## cubic ruthenium monoaluminide (RuAl) (space group #221), in tension along [110], other stresses relaxed
r²SCAN results
remark: run without spin, though a magnetic state lies lower at the highest stress; past the first instability in r2SCAN
bond distance r_Ru–Al (bond with the largest elongation, ε_tensile = 32.5%): 3.137 angstrom